First-principles data

Ta2PdTe6 [C2/m], nanosheet, 2-layer
functional: optPBE-vdW
density of states within about 0.2 eV of the Fermi level: 0.290 states/eV per atom

GaZn3La4 [R-3m], (11-20)-oriented surface, t_film = 5.2 Å
functional: r2SCAN
density of states within about 0.2 eV of the Fermi level: 1.275 states/eV per atom

Pd2La3Si2N3 [I4/mmm]
functional: r2SCAN
density of states within about 0.2 eV of the Fermi level: 0.374 states/eV per atom

AuAg5 [P4/mmm]
functional: SCAN+rVV10
density of states within about 0.2 eV of the Fermi level: 0.245 states/eV per atom